DFT results

orthorhombic Mg2LiNaB2N4 [#21]
functional: SevenNet-0 (machine-learned potential)
highest phonon frequency at q = 0 for the cell used in the calculation: 1703 1/cm
enthalpy of mixing ΔH_mix from the I-4m2 end members LiMgBN2 and NaMgBN2: -4.469 meV atom⁻¹

hexagonal GaPt2Hf [#194]
functional: DFT-HSE06
K0: 200 GPa

rhombohedral AlRuCl6 [#166], uniaxial strain ∥ [0001]: -2%
functional: r2SCAN+rVV10
remark: not the ground state
cell volume per atom: 29.9 Å^3/atom

orthorhombic MnCu2GeS2Te2 [#42]
functional: DFT-PBEsol
lowest optical phonon frequency at Γ (imaginary shown as negative): 43.15 1/cm